Task: estimate the DFT-LDA result for Sr<sub>2</sub>ScTaO<sub>6</sub> in P4/mmm, tetragonal (sheared by +5.4% between the [110] and [001] axes).
Answer: elastic strain energy 9.123 meV per atom and shearing stress (τ) 4.276 GPa

Q: What does DFT-LDA give for Nb<sub>2</sub>MnFe in P4/mmm, tetragonal (lattice parameters set to V<sub>2</sub>MnFe values)?
A: The average DOS within approximately ±0.2 eV of the Fermi level is 0.874 states/eV per atom, the average Fermi velocity is 3.120 10⁵ m/s and the largest atomic spin magnetic moment is 0.000 μB.

Task: estimate the rev-vdW-DF2 result for GeBi<sub>3</sub>SbSe<sub>7</sub> in P3m1, trigonal.
Answer: density ρ 6.928 g/cm^3, mean nearest-neighbor separation 2.869 Å, cell length a 4.114 Å, cell length c 22.47 Å and Se-site bond distance averaged over the first neighbor shell 2.937 Å

Task: estimate the PBE+U result for CoZnCr4O8 in F-43m.
Answer: cell volume per atom 11 Å^3/atom

Q: What does PBE+rVV10L give for VNbO<sub>4</sub> in Cmmm, orthorhombic?
A: The average DOS within approximately ±0.2 eV of the Fermi level is 0.543 states/eV per atom, the spin polarization near the Fermi level is 82.16 % and the largest atomic spin magnetic moment is 1.491 μB.

Q: What does DFT (PBE) give for a 2D sheet of Hf<sub>2</sub>S<sub>3</sub>Se (in-plane uniaxial ε = +0.75%, ⊥ shortest lattice translation)?
A: The electron affinity is 5.1 eV.

Task: estimate the DFT-LDA result for TiVN2 in Pmm2 (+2% biaxial strain in the (010) plane).
Answer: cell volume per atom 9 Å^3/atom

Q: What does DFT (PBE) give for WNiSi in Amm2, orthorhombic?
A: The average DOS within approximately ±0.4 eV of the Fermi level is 0.590 states/eV per atom.